First-principles data

We ran r²SCAN on CrMnGaC (space group P63mc) and found that its largest magnetic moment from the spin density integrated over an atomic sphere is 2.75 Bohr magnetons, its mean spin-splitting energy over the uppermost 1 eV of the occupied bands is 0.011 eV, its mean spin splitting ⟨ΔE_s⟩ of the empty bands (lowest 1 eV) is 0.010 eV, its highest degree of spin polarisation of an electric current is 0.0 % and its E(best non-AM order) − E(best AM order) is 4.3 meV per magnetic atom. When RaCoCm2S5 (space group I4/mcm) is calculated with r²SCAN, the largest magnetic moment from the spin density integrated over an atomic sphere is 6.71 Bohr magnetons and the E(best non-AM order) − E(best AM order) is -7.6 meV per magnetic atom. When Sr2RuO4 (space group I41/acd) is calculated with r²SCAN, the largest magnetic moment from the spin density integrated over an atomic sphere is 1.10 Bohr magnetons and the E(best non-AM order) − E(best AM order) is -185 meV per magnetic atom. We ran r²SCAN on Ti5Pd4Pt (space group P4/mmm) and found that its largest magnetic moment from the spin density integrated over an atomic sphere is 0.65 Bohr magnetons. We ran r2SCAN+U on Fe3(BO3)F3 (space group P63/m) and found that its largest magnetic moment from the spin density integrated over an atomic sphere is 3.41 Bohr magnetons. When MnPS (space group Pmn21) is calculated with r²SCAN, the largest magnetic moment from the spin density integrated over an atomic sphere is 3.71 Bohr magnetons and the E(best non-AM order) − E(best AM order) is -97 meV per magnetic atom. When Sc5Mg2Co2Pd (space group P4/mbm) is calculated with r²SCAN, the largest magnetic moment from the spin density integrated over an atomic sphere is 0.78 Bohr magnetons, the mean spin-splitting energy over the uppermost 1 eV of the occupied bands is 0.035 eV, the mean spin splitting ⟨ΔE_s⟩ of the empty bands (lowest 1 eV) is 0.025 eV, the highest degree of spin polarisation of an electric current is 5 % and the E(best non-AM order) − E(best AM order) is 2.4 meV per magnetic atom. When ScZrCoPt (space group F-43m) is calculated with r²SCAN, the largest magnetic moment from the spin density integrated over an atomic sphere is 1.68 Bohr magnetons. When PuCoAl (space group Amm2) is calculated with r²SCAN, the largest magnetic moment from the spin density integrated over an atomic sphere is 4.62 Bohr magnetons. When La3GaP (space group C2/m) is calculated with r2SCAN+rVV10, the largest magnetic moment from the spin density integrated over an atomic sphere is 0.20 Bohr magnetons. We ran r²SCAN on BaFeGe2 (space group C2/m) and found that its largest magnetic moment from the spin density integrated over an atomic sphere is 2.90 Bohr magnetons. We ran r²SCAN on Ca3Fe2Ge7 (space group Cmmm) and found that its largest magnetic moment from the spin density integrated over an atomic sphere is 2.13 Bohr magnetons.